Computed values

- TiWNi2Si4 in P2/m: r2SCAN (remark: doubtful: it includes the strain energy of another functional's geometry) formation energy -0.3 eV/atom
- Sr2BiTaO6 in Pmm2: SevenNet-0 (machine-learned potential) formation energy -2.5 eV/atom
- InBPAs in P3m1, No. 156: PBEsol formation energy 0.2 eV/atom
- HfVCN in R3m, No. 160: PBE formation energy -1.0 eV/atom
- CuGaSTe in Amm2, No. 38: optB86b-vdW (remark: doubtful: it includes the strain energy of another functional's geometry) formation energy -0.3 eV/atom
- Li4AgF5 in I4/mmm, No. 139: r2SCAN (remark: doubtful: it includes the strain energy of another functional's geometry) formation energy -2.7 eV/atom
- PbCdSe2 in Pmn2_1, No. 31: r2SCAN (remark: doubtful: it includes the strain energy of another functional's geometry) formation energy -0.6 eV/atom
- MoRuGe2 in P2_1, No. 4: LDA formation energy -0.2 eV/atom